Compound & Case & Theory & Remark & Arrhenius activation energy of the surface reaction starting from the adsorbed state at 250 °C [eV] & log10 of the surface reaction rate constant relative to the adsorbed state, k in s⁻¹, T = 250 °C & Common logarithm of the rate coefficient for the reverse process (per second) at 250 °C & log10 γ (γ = reaction probability per collision) at 250 °C \\
\hline
non-crystalline SiO₂ with 4.1 surface OH groups per square nanometer & reaction O-H* + Hf(NO3)4 → O-Hf(NO3)3* + HNO3 at a full inhibitor layer of acetic acid (bound by AcOH + OH* → C2H3O2* + H2O; 3.4 per nm²), less one molecule per cell,, supercell area 1.45 nm², p_gas = 10 Pa & transition-state theory on HSE06-D3(BJ)//r2SCAN+rVV10 & not checked against measurements; one patch of a glass that a learned potential made; the slab has a lower form; with estimated vibrations & 0.76 & 5.8 & 12.8 & -2.3 \\